Computed values

Ca4Ti2Ta3N9 (No. 10) | DFT (r2SCAN) | width of the hyperbolic range of photon energy 0.00 eV | chroma C* 10 | lightness L* 54 | redness a* -8 | yellowness b* -6 | least plasma energy over polarisations 1.60 eV
Ta5GaSn2 (No. 140) | DFT (r2SCAN) | width of the hyperbolic range of photon energy 0.00 eV | chroma C* 3 | lightness L* 76 | redness a* 2 | yellowness b* 2 | least plasma energy over polarisations 2.59 eV
K4PdAu5 (C2/m) | DFT (r2SCAN) | width of the hyperbolic range of photon energy 0.15 eV | chroma C* 6 | lightness L* 75 | redness a* -1 | yellowness b* 6 | least plasma energy over polarisations 2.06 eV
MgAuZn (P4/nmm) | DFT (r2SCAN) | width of the hyperbolic range of photon energy 0.00 eV | chroma C* 5 | lightness L* 93 | redness a* -1 | yellowness b* 5 | least plasma energy over polarisations 7.49 eV
LiY2NCl2 (No. 164) | r2SCAN+D4 | width of the hyperbolic range of photon energy 0.74 eV | chroma C* 19 | lightness L* 69 | redness a* 10 | yellowness b* 17 | least plasma energy over polarisations 0.65 eV
TiTa3S8 (No. 10) | DFT (r2SCAN) | width of the hyperbolic range of photon energy 0.18 eV | chroma C* 22 | lightness L* 72 | redness a* -6 | yellowness b* 21 | least plasma energy over polarisations 1.26 eV
ordered Sn0.75Ge0.25 (No. 115) | r2SCAN+rVV10 | width of the hyperbolic range of photon energy 0.00 eV | chroma C* 5 | lightness L* 71 | redness a* 1 | yellowness b* -5 | share of sunlight that a flat surface absorbs 54 %
LaSb2O (No. 31) | DFT (r2SCAN) | width of the hyperbolic range of photon energy 0.73 eV | chroma C* 2 | lightness L* 85 | redness a* 1 | yellowness b* -2 | least plasma energy over polarisations 0.62 eV
IrPt2 (P63/mmc) | DFT (r2SCAN) | width of the hyperbolic range of photon energy 0.00 eV | chroma C* 4 | lightness L* 90 | redness a* 1 | yellowness b* 4 | least plasma energy over polarisations 6.76 eV
NdAl2C2 (No. 164) | DFT (r2SCAN) | width of the hyperbolic range of photon energy 1.05 eV | chroma C* 5 | lightness L* 58 | redness a* 2 | yellowness b* -4 | least plasma energy over polarisations 1.95 eV
ordered HgTe0.25Se0.25S0.5 (No. 121) | r2SCAN+rVV10 | width of the hyperbolic range of photon energy 0.00 eV | chroma C* 3 | lightness L* 63 | redness a* -1 | yellowness b* 2 | share of sunlight that a flat surface absorbs 70 %
Hf7Ni3 (No. 186) | DFT (r2SCAN) | width of the hyperbolic range of photon energy 0.00 eV | chroma C* 4 | lightness L* 79 | redness a* 2 | yellowness b* 3 | least plasma energy over polarisations 1.58 eV
Hf2CN (R-3m) | DFT (r2SCAN) | width of the hyperbolic range of photon energy 0.00 eV | chroma C* 33 | lightness L* 64 | redness a* 19 | yellowness b* 26 | least plasma energy over polarisations 6.64 eV
Ba15O14 (P-3m1) | DFT (r2SCAN) | width of the hyperbolic range of photon energy 0.00 eV | chroma C* 5 | lightness L* 38 | redness a* 0.00 | yellowness b* -5 | least plasma energy over polarisations 0.60 eV
TbSb (Fm-3m) | r2SCAN+rVV10 | width of the hyperbolic range of photon energy 0.00 eV | chroma C* 1 | lightness L* 68 | redness a* 0.00 | yellowness b* 0.0 | least plasma energy over polarisations 2.44 eV
LiMg4Pd4GeSb3 (Pmm2) | r2SCAN+rVV10 | width of the hyperbolic range of photon energy 0.00 eV | chroma C* 6 | lightness L* 66 | redness a* 3 | yellowness b* -5 | least plasma energy over polarisations 2.11 eV